Computed values

Crystal; Case; Method; Adsorbate binding energy E_b (more negative = stronger binding) [eV]
C2H4 adsorbed on the clean Cu2O(111) surface; intact molecule, surface coverage 0.81 nm^-2; RPBE-D3//r2SCAN+rVV10; -1.39